Computed values

Task: estimate the r²SCAN result for AgBi3O6 (P2/m).
Answer: formation energy -0.97 eV/atom

Task: estimate the HSE06 result for Cd4HgZnTe6 (P3m1, #156).
Answer: lattice constant a 4.584 Å, lattice constant c 22.62 Å, density 5.975 g/cm³ and mean distance to the nearest neighbour 2.796 Å